Calculated properties

rev-vdW-DF2 predicts that ferromagnetic Ni(100) with one Ni atom at a depth of 3.4 Å replaced by Br has a signed vertical distance of Br above the clean slab's top atoms of -3.42 angstrom, a Br displacement from the ideal lattice site of 0.03 angstrom, a shortest d(Br–Ni) of 2.51 angstrom, an AIM atomic charge q_Br of -0.27 e, a net change in the slab magnetic moment of -1.5 μB and a maximum host-atom displacement of 0.17 angstrom.
rev-vdW-DF2 predicts that Br substituted for one Si atom in the top plane of the Si-terminated C49-TiSi2(021) surface (a < c < b setting, Br displaced off-site) (remark: the real surface would probably be partly covered by its own adatoms) has a signed vertical distance of Br above the clean slab's top atoms of 1.01 angstrom, a Br displacement from the ideal lattice site of 1.79 angstrom, a shortest d(Br–Ti) of 2.64 angstrom, an AIM atomic charge q_Br of -0.59 e and a maximum host-atom displacement of 0.22 angstrom.
rev-vdW-DF2 predicts that substitutional Br at the Ni site 4.3 Å below the Al-terminated NiAl(100) surface (remark: run without spin, though it may be magnetic) has a signed vertical distance of Br above the clean slab's top atoms of -3.95 angstrom, a Br displacement from the ideal lattice site of 0.35 angstrom, a shortest d(Br–Ni) of 2.61 angstrom, a shortest d(Br–Al) of 2.66 angstrom, an AIM atomic charge q_Br of -1.06 e and a maximum host-atom displacement of 0.46 angstrom.